Simulation summary

Task: estimate the mBEEF result for cubic zinc telluride (-1.5% biaxial strain in the (001) plane, other dimensions held).
Answer: strain-induced change in total energy 1.742 meV per atom and average in-plane normal stress (+ tensile, − compressive) -1.171 GPa

Q: What does BLYP give for Co4PtNi (P6/mmm) (at 12 GPa)?
A: The density of states within about 0.2 eV of the Fermi energy is 1.109 states/eV per atom, the near-E_F spin polarization is -78.03 % and the largest local spin magnetic moment μ_spin is 1.697 μ_B.